PBEsol on HSE06 geometries run on Si₃N₄/Al₀.₂₅Ga₀.₇₅N structure with polar interfaces, N vacancy (charge +1; 1.2 Å into the amorphous Si3N4 from the interface at the metal face (0001) of Al0.25Ga0.75N; nearest its centre are Ga at 1.8 Å, Si at 1.8 Å and Si at 1.8 Å) in a stack (remark: atoms' shifts narrowly missed their lab check; one small model of the interface) finished: defect-induced N 1s core-level binding-energy shift without final-state effects, for an individual atom 2.9 Å from the defect centre = 0.53 eV, defect-induced N 1s XPS binding energy shift in the initial-state approximation, averaged over the 2 atoms forming the lower-valued of 2 sets located 3.0 Å from the center of the defect = 0.49 eV, defect-induced N 1s core-level binding energy shift (initial-state approximation, single atom at 3.0 Å from the defect centre, higher-valued of 2 groups there) = 0.75 eV, defect-induced N 1s core-level binding-energy shift without final-state effects, for an individual atom 3.1 Å from the defect centre = 0.50 eV, defect-induced Si 2p core-level binding-energy shift without final-state effects, for an individual atom 3.3 Å from the defect centre = 0.50 eV, defect-induced Si 2p core-level binding-energy shift without final-state effects, for an individual atom 3.4 Å from the defect centre = 0.52 eV